DFT results

| Crystal | Symmetry | Theory | Result |
|---|---|---|---|
| monoclinic Mn3SiS2F6 | C2, No. 5 | r²SCAN+U | density of states effective mass for electrons 0.63 mₑ; effective density of states in the conduction band at 300 K 1.3e+19 per cm³; energy of the next same-spin conduction band above the lowest conduction band 0.44 eV; effective mass of holes 2.7 mₑ; mh* (DOS) 3.2 mₑ; effective density of states at the valence band edge at 300 K 1.4e+20 per cm³ |
| cubic InMo4S8 | F-43m, No. 216 | r2SCAN | electron effective mass m* 19.00 mₑ |
| CrCoPt2 | P4/mmm | r2SCAN | energy above the ground-state hull 46 meV per atom |
| orthorhombic Co2Rh3Pd | Cmcm, No. 63 | r²SCAN + SOC | orbital contribution to the Pd magnetic moment with spins oriented along the a axis 0.022 μ_B; Pd orbital magnetic moment (spin quantization axis along b) 0.022 μ_B |